r²SCAN+rVV10 run on Ti3VTe6 (R-3, rhombohedral) finished: net moment = 0.50 μB/atom
GLLB-SC run on In3Ga2AlP6 (Pm, monoclinic), P = 1.5 GPa finished: calculated band gap = 2.20 eV
RS-DDH run on C7H7BrN2O (P-1, triclinic) finished: calculated smallest direct gap = 4.830 eV
DFT-PBEsol run on Sc3CoIn2 (P4/mmm, tetragonal), P = 10 GPa finished: volume = 17.6 Å³/atom
DFT-r2SCAN run on Hg7Se5Te2 (R3m), -0.75% biaxial strain in the (0001) plane finished: lattice constant a = 4.426 Å, lattice constant c = 76.93 Å, density = 7.841 g/cm³, mean distance to the nearest neighbour = 2.694 Å, shortest distance from Te to its first shell of neighbours = 2.793 Å, longest distance from Te to its first shell of neighbours = 2.836 Å
PBEsol+SOC run on Fe5Pb (P4/mmm, tetragonal), spin-unpolarized finished: density of states within about 0.4 eV of the Fermi level = 2.229 states/eV per atom, energy relative to the ferromagnetic start = 333.6 meV per Fe atom
TM run on Ba2BiI (P4/mmm) finished: volume = 44.1 Å³/atom
DFT-HSE06 run on Pd3Cu2In2 (R-3m, rhombohedral) finished: density of states within about 0.2 eV of the Fermi level = 0.286 states/eV per atom